First-principles data

| Formula | Symmetry | System | Method | Remark | Result |
|---|---|---|---|---|---|
| Al | Fm-3m | randomly placed Ag atoms on Al sites, 2.9 per 100 lattice sites | r²SCAN on PBEsol geometries | - | density of states at the Fermi level 0.37 states/(eV atom) |
| Si2Ta | P6222 | freestanding 1-nm-diameter nanowire oriented along the [0001] direction, 36-atom Ta12Si24 repeat unit | PBEsol + non-self-consistent spin-orbit coupling on rescaled r²SCAN geometries | partly reconstructed from the ideal cut | density of states at the Fermi level 0.299 states/(eV atom) |
| Al3Y | P63/mmc | random substitution of aluminum by yttrium, 6.2 defects per 100 lattice sites, i.e. 8% of the Al sublattice | r²SCAN on PBEsol geometries | - | density of states at the Fermi level 0.42 states/(eV atom) |
| Al3Pt2 | P-3m1 | freestanding 1.03-nm-diameter nanowire oriented along the [10-10] direction, 38-atom Al22Pt16 repeat unit | PBEsol on rescaled r²SCAN geometries | - | density of states at the Fermi level 0.301 states/(eV atom) |
| Co2Si | Pnma | antisite mixing between the sublattices, S = 0.51, where S = 1 is full order and S = 0 a random alloy, magnetic moments started ferromagnetic | PBEsol | any ferromagnetism of this host is weak, and may not be real; a cell changed shape, which a film might not allow | density of states at the Fermi level 0.97 states/(eV atom); energy per atom relative to the perfect crystal 0.198 eV atom⁻¹ |
| TiSi2 | Fddd | randomly placed Pd atoms on Ti sites, 2.9 per 100 lattice sites, or 9% of the Ti sites | PBEsol | - | density of states at the Fermi level 0.35 states/(eV atom) |
| HfN | Fm-3m | free-standing 1.69 nm thick (111) film, 13 atomic layers, both faces Hf-terminated | PBEsol on rescaled r²SCAN geometries | functionals differ widely on its moments | density of states at the Fermi level 0.505 states/(eV atom) |
| Al3Hf | I4/mmm | freestanding 1.05-nm-diameter nanowire oriented along the [100] direction, D0_22, 20-atom repeat unit (Al15Hf5) | RPBE on rescaled r²SCAN geometries | partly reconstructed from the ideal cut | density of states at the Fermi level 0.677 states/(eV atom) |
| Rh | Fm-3m | random substitution of rhodium by vanadium, defect-to-lattice-site ratio 2.9:100 | LDA on PBEsol geometries | - | density of states at the Fermi level 1.2 states/(eV atom) |
| Al3Pd2 | P-3m1 | unsupported (0001) film with a thickness of 3.1 nm, made, 30-atomic-layer slab, Al-terminated on both sides, unrelaxed spacing of 1.02 Å to the subsurface Pd layer | PBEsol + non-self-consistent spin-orbit coupling on rescaled r²SCAN geometries | - | density of states at the Fermi level 0.254 states/(eV atom) |
| AlMo3 | Pm-3n | freestanding 0.81-nm-diameter nanowire oriented along the [110] direction, 24-atom Al6Mo18 repeat unit | PBEsol + non-self-consistent spin-orbit coupling on rescaled r²SCAN geometries | functionals differ widely on its moments; its moments gain little, and may vanish with more k-points | density of states at the Fermi level 0.975 states/(eV atom) |
| amorphous phase of Mo36Si54C10 | - | structure obtained by quenching the liquid | r²SCAN on PBEsol geometries | some light atoms bonded to each other; a learned potential made the glass | density of states at the Fermi level 0.40 states/(eV atom) |
| PdSi | Pnma | unsupported (010) film with a thickness of 0.86 nm, made, 5-atomic-layer-thick film | PBEsol on rescaled r²SCAN geometries | - | density of states at the Fermi level 0.432 states/(eV atom) |
| MoSi2 | I4/mmm | unsupported (110) film with a thickness of 2.94 nm, made, 13-atomic-layer slab, ordered F adsorption on the top side at a coverage of 5.6 × 10¹⁴ atoms/cm² | r2SCAN | - | DOS(EF) normalised by the number of atoms in the conductor 0.176 states/(eV atom) |
| AsTa | I41md | unsupported (001) film with a thickness of 0.59 nm, made, 4 atomic layers thick, inequivalent surfaces, Ta-terminated top covered by an ordered hydrogen overlayer at 8.4 atoms nm⁻² | RPBE on rescaled r²SCAN geometries | functionals differ widely on its moments | DOS(EF) normalised by the number of atoms in the conductor 0.794 states/(eV atom) |
| Al3Ir | P63/mmc | unsupported (11-20) film with a thickness of 0.85 nm, made, 4-atomic-layer-thick film | RPBE on rescaled r²SCAN geometries | - | density of states at the Fermi level 0.277 states/(eV atom) |
| CoSi | P213 | free-standing 1.1 nm thick (100) film, 20 atomic layers, both faces Co/Si-terminated and cut 0.87 Å above the next Co/Si layer, with 5.2 Cl atoms/nm² adsorbed in an ordered layer on the top face | RPBE on rescaled r²SCAN geometries | functionals differ widely on its moments | DOS(EF) normalised by the number of atoms in the conductor 0.595 states/(eV atom) |
| Al3Ni2 | P-3m1 | random substitution of nickel by nitrogen, 6.0 defects per 100 lattice sites, i.e. 15% of the Ni sublattice | LDA on PBEsol geometries | many defects may have changed form on relaxing | density of states at the Fermi level 0.27 states/(eV atom) |
| Pt2Si | I4/mmm | free-standing 0.45 nm diameter [100] nanowire, 4 atoms per repeat, as Pt2Si2 | PBEsol + non-self-consistent spin-orbit coupling on rescaled r²SCAN geometries | - | Fermi-level density of states D(EF) after broadening (EF lying in the energy gap) 0.375 states/(eV atom) |
| NZr | Fm-3m | freestanding 1.03-nm-diameter nanowire oriented along the [100] direction, 32-atom Zr16N16 repeat unit | PBEsol on rescaled r²SCAN geometries | - | density of states at the Fermi level 0.579 states/(eV atom) |
| NiSi | Pnma | random substitution of silicon by tin, 12.0 defects per 100 lattice sites, i.e. 24% of the Si sublattice | PBEsol | - | density of states at the Fermi level 0.30 states/(eV atom) |
| amorphous phase of Ti48Al12N40 | - | structure obtained by quenching the liquid | r²SCAN on PBEsol geometries | a learned potential made the glass | density of states at the Fermi level 0.47 states/(eV atom) |
| SiTa2 | I4/mcm | freestanding 0.83-nm-diameter nanowire oriented along the [100] direction, 21-atom Ta14Si7 repeat unit | RPBE on rescaled r²SCAN geometries | functionals differ widely on its moments | density of states at the Fermi level 0.475 states/(eV atom) |
| AlOs | Pm-3m | freestanding 0.57-nm-diameter nanowire oriented along the [110] direction, 8-atom Al4Os4 repeat unit | PBEsol + non-self-consistent spin-orbit coupling on rescaled r²SCAN geometries | partly reconstructed from the ideal cut | density of states at the Fermi level 0.303 states/(eV atom) |
| amorphous Sc2Al | - | melt-quenched | r²SCAN on PBEsol geometries | a learned potential made the glass | density of states at the Fermi level 1.0 states/(eV atom); ΔE relative to the P63/mmc crystal 0.171 eV atom⁻¹ |
| CTa | Fm-3m | unsupported (110) film with a thickness of 1.74 nm, made, 11-atomic-layer-thick film | PBEsol on rescaled r²SCAN geometries | - | density of states at the Fermi level 0.345 states/(eV atom) |
| HfSi2 | Cmcm | freestanding 0.82-nm-diameter nanowire oriented along the [001] direction, 12-atom Hf4Si8 repeat unit | PBEsol on rescaled r²SCAN geometries | functionals differ widely on its moments | density of states at the Fermi level 0.891 states/(eV atom) |
| NTi | Fm-3m | random substitution of nitrogen by boron, 12.0 defects per 100 lattice sites, i.e. 24% of the N sublattice | r²SCAN on PBEsol geometries | - | density of states at the Fermi level 0.34 states/(eV atom) |
| NTa | Fm-3m | unsupported (100) film with a thickness of 0.88 nm, made, 4-atomic-layer-thick film | RPBE on rescaled r²SCAN geometries | - | density of states at the Fermi level 0.420 states/(eV atom) |
| amorphous phase of Ta60Al15C25 | - | structure obtained by quenching the liquid | r²SCAN on PBEsol geometries | a learned potential made the glass | density of states at the Fermi level 0.45 states/(eV atom) |
| CuAl | C2/m | randomly placed F atoms on Cu sites, 6.0 per 100 lattice sites, or 12% of the Cu sites | LDA on PBEsol geometries | many defects may have changed form on relaxing | density of states at the Fermi level 0.23 states/(eV atom) |
| Al3Ti | I4/mmm | random substitution of aluminum by titanium, D022, 3.1 in every 100 lattice sites or 4% of the Al sublattice, spin-polarized start with aligned moments | r²SCAN on PBEsol geometries | this functional tends to overestimate metals' moments; relaxed without spin | density of states at the Fermi level 0.44 states/(eV atom) |